Crystal, Space group, Case, Theory, Mean density of states in a window of roughly ±0.4 eV centred on EF [states/eV per atom]
Mg3 Sc1 Zr2, C2/m, "hafnium-on-zirconium substitution (next to 3 Mg, 3 Sc and 6 Zr), 1-in-12 replacement", optB88-vdW, 0.926